With WC, we obtain for ordered Ti1.5Zr0.5BiP in P-3m1 (P3m1-ordered, unlike-pair fraction 4%) (remark: doubtful: it includes the strain energy of another functional's geometry) a total energy with respect to the P3m1 configuration with 27% unlike-atom pairs of 2.937 meV per atom.